{"formula": "MoW₃Se₄S₄", "sg": "P3m1", "xc": "HSE06 + SOC", "S_a (undoped, 600 K) [uV/K]": -249, "S_a (undoped, 900 K) [uV/K]": -206}
{"formula": "GaSrGeH", "sg": "P3m1", "xc": "r2SCAN + SOC", "remark": "The undoped crystal's own electrons and holes change the coefficient by 10 μV/K or more up to 10¹⁸ per cm³ at 900 K, and the second set's often at heavier doping and lower temperature too. Those values hang on the gap, and on giving electrons and holes the same relaxation time. r2SCAN usually makes a gap too narrow. HSE06 gives these bands a gap of 0.97 eV", "intrinsic S at 600 K [uV/K]": -212, "intrinsic S at 900 K [uV/K]": -176}